Calculated properties

| compound | space group | system | theory | result | measured |
|---|---|---|---|---|---|
| LaY3 | P-6m2, no. 187 | - | DFT-PBEsol | density of states within about 0.2 eV of the Fermi level 1.878 states/eV per atom; mean Fermi velocity 2.202 10⁵ m/s; shear modulus (Hill average) 19.54 GPa; Young's modulus (Hill average) 49.84 GPa; elastic constant C11 61.65 GPa; elastic constant C12 21.61 GPa | - |
| AuGa3Sc3Si2 | P-62m, no. 189 | - | DFT-HSE06 | density of states within about 0.2 eV of the Fermi level 0.429 states/eV per atom | - |
| TaNbWMo | P4mm | - | DFT-PBEsol | density of states within about 0.2 eV of the Fermi level 0.601 states/eV per atom; mean Fermi velocity 7.218 10⁵ m/s; shear modulus (Hill average) 86.01 GPa; Young's modulus (Hill average) 231.3 GPa; elastic constant C11 402.2 GPa; elastic constant C12 171.7 GPa | TaNbWMo (Im-3m): Young's modulus 220 GPa (296 K, from compression stress-strain curve, compression test) |
| AlIrZn2 | I-4m2, no. 119 | - | WC | density of states within about 0.2 eV of the Fermi level 0.308 states/eV per atom; mean Fermi velocity 5.986 10⁵ m/s | - |
| Pt3WZn2 | P4/mmm, no. 123 | - | r2SCAN-L | density of states within about 0.2 eV of the Fermi level 0.422 states/eV per atom | - |
| C40 Si2V | P6422, no. 181 | - | LDA+SOC | density of states within about 0.2 eV of the Fermi level 0.583 states/eV per atom | - |
| ScCoPdIn | F-43m | - | DFT-PBEsol | density of states within about 0.2 eV of the Fermi level 0.555 states/eV per atom; mean Fermi velocity 4.149 10⁵ m/s; spin polarisation near the Fermi level -1.84 %; shear modulus (Hill average) 50.73 GPa; Young's modulus (Hill average) 135.1 GPa; largest spin moment on one atom 0.877 μB | - |
| Cu3Ir2Pt | P-6m2, no. 187 | under biaxial strain of +0.75% in the (0001) plane | HSE03 | density of states within about 0.2 eV of the Fermi level 0.693 states/eV per atom; energy relative to the unstrained cell 2.624 meV/atom; mean in-plane stress, positive in tension 3.900 GPa | - |